{"formula": "Sr3CoGaO6", "sg": "R-3c, #167", "case": "nonmagnetic calculation", "xc": "DFT (r2SCAN)", "computed electronic band gap [eV]": 2.50}
{"formula": "CO2", "sg": "R-3c, #167", "case": "(01-11) slab", "xc": "r2SCAN+rVV10", "surface energy γ [J/m2]": 0.13}
{"formula": "Hg27AsS26", "sg": "F-43m, #216", "xc": "HSEsol", "magnetization M [μB per atom]": 0.00}
{"formula": "DyBi2O4Br", "sg": "P4/mmm", "xc": "DFT (r2SCAN)", "shear modulus G [GPa]": 42, "elastic modulus [GPa]": 107}
{"formula": "ZrBeSi", "sg": "P63/mmc, #194", "case": "(11-24) slab", "xc": "DFT-PBEsol", "surface energy γ [J/m2]": 2.35}
{"formula": "YPS4", "sg": "P-1", "xc": "rev-vdW-DF2", "ρ_calc [g/cm3]": 2.93, "decomposition energy ΔEd (compound minus competing phases) [meV atom⁻¹]": 13}
{"formula": "Pb16Ti7SiO32", "sg": "Cm, #8", "xc": "r2SCANh", "magnetization M [μB per atom]": 0.00}
{"formula": "ScTe", "sg": "P63/mmc, #194", "xc": "DFT (r2SCAN)", "formation energy [eV/atom]": -1.32}
{"formula": "Zr3GaC", "sg": "Cmcm", "xc": "DFT (r2SCAN)", "B0 [GPa]": 140}
{"formula": "BaTiN2", "sg": "P4/nmm", "case": "(001) surface", "xc": "DFT (r2SCAN)", "surface energy γ [J/m2]": 0.41}
{"formula": "La5B4N9", "sg": "Pbcm, #57", "xc": "hybrid DFT (HSE06)", "computed Eg (direct) [eV]": 2.20}
{"formula": "Ti2MoIr", "sg": "Fm-3m, #225", "case": "(331) slab", "xc": "DFT (r2SCAN)", "workfunction [eV]": 4.11}
{"formula": "Rb2MgBr4", "sg": "I4/mmm, #139", "xc": "TDDFT on the F centre (PBE0, in an embedded cluster)", "band-averaged optical absorption energy of the F centre calculated with TD-DFT [eV]": 2.42, "TD-DFT energy of the lowest component of the F-centre absorption band [eV]": 2.062, "energy splitting ΔE of the F center's optical absorption band in TDDFT [eV]": 0.53}
{"formula": "Nb6Sn5", "sg": "Immm, #71", "xc": "DFT (r2SCAN)", "ρ_calc [g/cm3]": 8.63, "decomposition energy ΔEd (compound minus competing phases) [meV atom⁻¹]": -11, "cohesion energy [eV/atom]": 5.14, "density of states at the Fermi level [per eV per atom]": 0.49, "experiment": "density = 8.6 g/cm³"}
{"formula": "TiRh5", "sg": "P4/mmm", "xc": "DFT (r2SCAN)", "shear modulus G [GPa]": 145, "elastic modulus [GPa]": 368}
{"formula": "CaMgO2", "sg": "Pnma, #62", "xc": "DFT (r2SCAN)", "formation energy [eV/atom]": -2.99}